compound  system  method  remark  result
O diffusion along the Σ5 (001) twist grain boundary in bcc W  -  RPBE  the same calculation in r2SCAN missed its lab check  activation energy including any defect formation (along [310]) 0.86 eV; activation energy including any defect formation (along [-130]) 0.86 eV; activation energy in the easiest direction minus the bulk's 0.65 eV; activation energy in the easiest direction minus the bulk's, plus the segregation energy -2.24 eV
amorphous gallium-zinc oxide (1:2 Ga:Zn)  Ga atom (bonded to 4 O at 1.83 to 1.88 Å), quenched sample no. 3, free of defects  r2SCAN  such values missed their lab check; a learned potential made the glass  quadrupole coupling C_Q of ⁷¹Ga 17.0 MHz; field-gradient asymmetry η 0.71